Simulation summary

compound; symmetry; case; method; remark; result
Co1 Mo2 Ni2 Si4(10-10) surface; P-3m1; 9.8 Å film; SG4; -; work function 4.49 eV
Au4 Bi3 Sn2; C2/m; -; PET-OMat-S (machine-learned potential); "doubtful: it relaxed to a cell whose proportions differ from the given one's by over 8%; without LO-TO splitting"; ω_max(Γ) 133 cm^-1